First-principles data

orthorhombic CsCaI<sub>3</sub> in Cmcm | HSE06 | electron effective mass 0.61 m0
KRbRuS2Cl4 in I-4m2 | r2SCAN | electron effective mass 1.27 m0
W2SeSTe2 in Pm | r2SCAN+rVV10 (remark: doubtful) | electron effective mass 0.61 m0
tetragonal Zn<sub>2</sub>AlPN<sub>4</sub> in I-4 | r2SCAN | electron effective mass 0.35 m0
tetragonal K<sub>2</sub>CdGeS<sub>4</sub> in I-4 | rev-vdW-DF2 | electron effective mass 0.34 m0
rhombohedral GaAlB<sub>3</sub>N<sub>5</sub> in R3m | r2SCAN+D4 | electron effective mass 0.44 m0
Cs4SSe in R-3m | r2SCAN | electron effective mass 0.35 m0
rhombohedral Ba<sub>2</sub>LaBiO<sub>6</sub> in R-3 | r2SCAN | electron effective mass 0.53 m0
monoclinic SrGa<sub>2</sub>O<sub>4</sub> in P2<sub>1</sub> | r2SCAN | electron effective mass 0.37 m0
monoclinic Al<sub>4</sub>Si<sub>4</sub>AsP<sub>3</sub> in Cm | SOGGA (remark: doubtful) | electron effective mass 0.32 m0
tetragonal CsAcF<sub>4</sub> in P4/mmm | rSCAN | electron effective mass 0.53 m0
K6O2Se in P-31m | MVS | electron effective mass 0.44 m0